1. SrMg$_6$Al$_2$ (P4/mmm), (113) slab: r2SCAN+rVV10 surface energy 0.87 J/m2
2. TiSn$_{15}$O$_{32}$ (Fmmm), (011) slab: r2SCAN meta-GGA surface energy 1.42 J/m2
3. Ag$_8$PbCd$_{15}$Ga$_8$S$_{32}$ (P1), (11$\bar{1}$) slab: r2SCAN meta-GGA surface energy 0.37 J/m2
4. Zr$_3$P (P4$_2$/n), (211) slab: DFT (PBEsol) surface energy 1.98 J/m2
5. CaPt$_4$Ga$_2$ (P4$_2$/mnm), (211) slab: r2SCAN meta-GGA surface energy 1.34 J/m2
6. Ta$_3$Al (Pm$\bar{3}$n), (111) slab: r2SCAN meta-GGA surface energy 2.29 J/m2
7. KTlS (P2$_1$/m), (102) slab: r2SCAN+rVV10 surface energy 0.36 J/m2
8. Ti$_5$Sb$_3$ (Pnma), (011) slab: r2SCAN+rVV10 surface energy 1.27 J/m2